DFT results

(010) Zr2Ti3C5 surface (Immm), 8.9-Å-thick slab
functional: DFT-PBEsol
surface energy: 1.7 J/m²

Au4AgSn, thin (010)-oriented layer, ≈13-Å-thick layer with the outermost Au substituted by Co, indices in the ordered crystal's lattice basis
functional: hybrid DFT (HSE06)
theoretical band gap: 0.0 eV

(11-20) Ta3W3Mo surface (R3m), 11.3-Å-thick slab
functional: MACE-MPA-0 (machine-learned potential)
surface energy: 2.9 J/m²

ZrS3 (zirconium trisulphide) (P2_1/m)
functional: HSE06+D3
mean spacing of the layers: 9.098 Å

MgSc3Ni2 (P4/mmm), Ca dopant on a Mg site, doped with 11.1% calcium
functional: DFT (r2SCAN)
density of states within about 0.4 eV of the Fermi level: 0.700 states/eV per atom

Cu2GeS3 (Imm2), Sn substituting for Ge, 1 in 5
functional: vdW-DF2
density of states within about 0.4 eV of the Fermi level: 0.139 states/eV per atom

Rb5RaK4Cu2Sb4 (Cm), close pair
functional: DFT-PBEsol
remark: doubtful: the moment doesn't fit the electron count, so bands are partly filled on this k-mesh
net spin moment of the cell: 0.796 μB
largest spin moment on one atom: 0.035 μB

VMoMnFeAl (R3m)
functional: DFT (r2SCAN)
formation energy: -0.1 eV per atom